Simulation summary

DFT-LDA predicts that the BiCl6CoRb (11-20) surface (P312) (6.7 Å film) has a magnetic moment of 0.33 μB per atom.
HISS predicts that Sc4B7C (P6/mmm) (far pair) (remark: doubtful: it includes the strain energy of another functional's geometry) has an interaction energy of the pair (negative for attraction) of -0.085 eV.
PET-OMat-S (machine-learned potential) gives CoFeNi6Pt4 (Immm) a transverse speed of sound in a polycrystal of 2.548 km/s and an elastic Debye temperature of 363.0 K.
TASK gives AsCrSe (Pca2_1) a largest spin moment on one atom of 3.432 μB.
r2SCAN+rVV10 gives Ga19P15Sb6Sn2 (Cm) (close pair) an interaction energy of the pair (negative for attraction) of -0.008 eV.
r2SCAN meta-GGA predicts that Mo replacing W (MoW) in C2Ti2W (R3m) (25% Mo) has a density of states within about 0.4 eV of the Fermi level of 0.299 states/eV per atom.
rVV10 predicts that InSSbTe2 (Pm) (remark: without LO-TO splitting) has a highest zone-center phonon of 236 cm⁻¹.
MACE-MPA-0 (machine-learned potential) predicts that Y3PtIn3Sn2 (P-62m) has a lowest optical phonon at the zone centre (negative if imaginary) of 53.48 cm⁻¹.
r2SCAN meta-GGA gives the La2Sb (001) surface (Pnma) (10.5 Å film) a work function of 2.66 eV.
r2SCAN meta-GGA predicts that Te substituting for Br in CsTlBr2 (R-3m) (1 in 14) has a substitution energy of 2.90 eV.
DFT (PBEsol) gives Se replacing N (SeN) in zinc cyanamide (ZnCN2) (C2) (1 in 16) a net spin moment of the cell of 1 μB and a largest spin moment on one atom of 0.155 μB.
LDA+U predicts that an atomically thin sheet of CrInS3 (Cmc2_1) (1 layer) has a magnetic moment of 0.60 μB per atom.
HSE06 hybrid DFT gives the In3Sn (111) surface (Pm-3m) (8.1 Å film) (remark: doubtful) a density of states within about 0.2 eV of the Fermi level of 0.334 states/eV per atom.
DFT (PBEsol) predicts that Fe3Ir (R-3m) has a formation energy of 0.06 eV per atom.
r2SCAN meta-GGA gives Ba2CaSrTe4 (P2/m) a mean distance from Ba to its 6 nearest neighbours of 3.493 Å.
EAM (force field) gives Au5Fe (C2/m) a volume of 16.0 Å³ per atom.